First-principles data

Formula  Symmetry  System  Functional  E_surf [J m⁻²]
In₆CdSb₄Se₄(110) slab  F4̄3m  -  r²SCAN+rVV10  0.5
intermetallic ScGa₂(103) slab  Imma  -  DFT (r2SCAN)  1.1
CaGa₂O₄ (calcium gallium oxide)  Pnma  (130) surface plane  DFT (r2SCAN)  1.0
intermetallic FeCo₂Ni(221) slab  P4/mmm  -  DFT (r2SCAN)  2.6
Ac₂Ge₂O₇(011̄) slab  P1̄  -  DFT (r2SCAN)  0.9
ZnAlON  P41212  (001) surface  DFT (r2SCAN)  0.8
InAlF6  R-3  (10-14) surface  DFT (r2SCAN)  1.0
CuAsSe(100) slab  Pnma  -  DFT (r2SCAN)  0.4
Na4Pt2O  I4/mmm  (110) surface  DFT (r2SCAN)  0.4
CaPd₃O₄ (calcium palladium oxide)  Pm3̄n  (110) surface plane  DFT (r2SCAN)  1.8
hexagonal NdO₃H₃(123̄0) slab  -  -  r²SCAN+rVV10  0.6
Sc₂Y₂Te₃Se₂S₂(101) slab  P2/m  -  DFT (r2SCAN)  0.3
Sr2CaGa8  Immm  (100) surface  DFT (r2SCAN)  0.9
Ag5InSn  C2/c  (100) surface  DFT (r2SCAN)  0.8
hexagonal AlYO₃(101̄0) slab  -  -  DFT (r2SCAN)  0.9
NbV2  Fd-3m  (311) surface  r²SCAN+rVV10  3.0